Computed values

1. Sr4Cu3Mn2O4S4 [Ibam], (001) slab, terminated by a half-occupied layer of Cu, with 2 S beneath: r2SCAN surface energy per unit area 0.69 J/m^2
2. Ga2GeO4 [Ama2], (100) slab, GeO-terminated, with O beneath, from the bulk band edges: HSE06 electron affinity χ 2.66 eV
3. Ag2ZnO4 [I41/a], O-site vacancy (VO): DD-RSH-CAM (remark: The perfect crystal gains by a distortion that a defect or a carrier set off in another calculation, so it is probably unstable at 0 K, and these numbers are for the undistorted form) ε(2+/+) − Ev 0.58 eV, Ec − ε(2+/+) 1.95 eV, ε(-/2-) − Ev 2.14 eV, Ec − ε(-/2-) 0.39 eV
4. LiNbO3-type NiTiO3, (11-20) slab, O-terminated, with O and O beneath, from the bulk band edges: r2SCAN+U ionization energy 7.20 eV
5. Y3IrO6 [R-3], (21-34) slab, YO2-terminated, with YIrO2 beneath, from the bulk band edges: HSE06 electron affinity χ 0.53 eV
6. As2Te1.111Se1.889 [C2/m], random solid solution: HSE06 calculated electronic band gap 0.92 eV
7. Cu2S [P43212], P-for-S substitution (PS): r2SCAN with HSE06 band edges unpaired electron count at charge 0 1, unpaired electron count at charge -1 0.00
8. KCu2NbSe4 [Ama2], Ba-for-K substitution (BaK): r2SCAN+rVV10 with HSE06 band edges (remark: further charges may be stable) unpaired electron count at charge +1 0.00, unpaired electron count at charge 0 1
9. MgMnRh4Ga2 [P4/mmm], (101) slab, terminated by 2 Rh, with 2 Ga beneath: r2SCAN vacuum work function 4.57 eV
10. wurtzite-derived Mg2SbN3, (010) slab, Mg2SbN3-terminated, with Mg2SbN3 beneath: r2SCAN occupied surface-state energy referenced to the valence band top 0.24 eV, onset of empty surface states below the bulk CB edge 0.44 eV, mean in-plane tensile surface stress -1.0 N/m
11. Hf6C5O [C2/m], (001) surface, ending in half a plane of C2O over 3 Hf: r2SCAN surface energy per unit area 3.12 J/m^2
12. ZrNBr [R-3m], C on N's site: DD-RSH-CAM (remark: further charges may be stable) ε(3+/2+) − Ev 0.65 eV, Ec − ε(3+/2+) 2.25 eV, ε(2+/-) − Ev 1.30 eV, Ec − ε(2+/-) 1.59 eV